Computed values

According to RPA on RPBE's orbitals, for r²SCAN's lowest face, W2RuN (No. 187) has a γ_RPA of 2.92 J m-2.
According to RPA on RPBE's orbitals, for r²SCAN's lowest face, CuScHf2N4 (No. 164) has a γ_RPA of 1.43 J m-2.
At the RPA on RPBE's orbitals, for r²SCAN+rVV10's lowest face level, K2HgB3CN2 (C2) shows a γ_RPA of 0.29 J m-2.
At the RPA on RPBE's orbitals, for PBEsol's lowest face level, HfCu (No. 129) shows a γ_RPA of 1.93 J m-2.
According to RPA on RPBE's orbitals, for r²SCAN+rVV10's lowest face, MgRh3B (No. 221) has a γ_RPA of 2.23 J m-2.
At the RPA on RPBE's orbitals, for r²SCAN+rVV10's lowest face level, Ca2Ir (Fm-3m) shows a γ_RPA of 0.74 J m-2.
At the RPA on RPBE's orbitals, for r²SCAN's lowest face level, Zr3Al (No. 139) shows a γ_RPA of 1.81 J m-2.
According to RPA on RPBE's orbitals, for r²SCAN+rVV10's lowest face, YAu2 (No. 139) has a γ_RPA of 1.26 J m-2.
At the RPA on RPBE's orbitals, for r²SCAN's lowest face level, VW (No. 74) shows a γ_RPA of 3.37 J m-2.
At the RPA on RPBE's orbitals, for r²SCAN's lowest face level, TaGaAl2 (No. 119) shows a γ_RPA of 1.79 J m-2.
According to RPA on RPBE's orbitals, for r²SCAN's lowest face, Ca2Cu2Ga (No. 71) has a γ_RPA of 0.85 J m-2.
According to RPA on RPBE's orbitals, for r²SCAN's lowest face, Na2PtCuAl4Ge2 (No. 99) has a γ_RPA of 0.89 J m-2.